linear response in r2SCAN gives NiZnSi (space group P4/nmm) an electron-phonon coupling constant λ of 0.50.

linear response in r2SCAN gives In2GaS4 (space group Fd-3m) (spin-orbit: if heavy) an electron-phonon coupling constant λ of 0.73.

linear response in r2SCAN gives Nb4SnTe (space group P4mm) an electron-phonon coupling constant λ of 0.77.

linear response in r2SCAN gives MgNbB4 (space group P6/mmm) (spin-orbit: if heavy) an electron-phonon coupling constant λ of 0.57.

linear response in r2SCAN gives ScZr2 (space group R-3m) (spin-orbit: if heavy) an electron-phonon coupling constant λ of 0.99.

linear response in r2SCAN gives Y2NbRu2 (space group Fdd2) an electron-phonon coupling constant λ of 0.89.

linear response in PBEsol predicts that Al3Ti4N7 (space group P3m1) has an electron-phonon coupling constant λ of 0.77.